Computed values

With HSE06 with spin-orbit coupling, we obtain for Bi2PtO4 (space group P4/ncc, #130) a computed band gap of 0.23 eV.